DFT results

FeSbP [Pmn2₁] / DFT-r2SCAN / cell volume per atom: 16 Å³/atom
ScPd₃B [Pm-3m] / DFT-HSE06 / cell volume per atom: 15 Å³/atom
YRh₂B₂C [I4/mmm], pressure: 20 GPa / PET-OMat-S (machine-learned potential) / cell volume per atom: 11 Å³/atom
Sr₃ZrTi₂O₉ [Cmmm], pressure: 6 GPa / DFT-PBEsol / cell volume per atom: 12 Å³/atom
YRhP [I4₁md] / DFT-PBEsol / cell volume per atom: 18 Å³/atom
BaNa₂GeSSe₃ [Cm] / SevenNet-0 (machine-learned potential) / cell volume per atom: 28 Å³/atom
Ti₂Nb₂CoAl₇ [Imm2] / DFT-r2SCAN / cell volume per atom: 15 Å³/atom
Ni₄Au₃ [I4/mmm] / DFT-r2SCAN (remark: doubtful) / cell volume per atom: 14 Å³/atom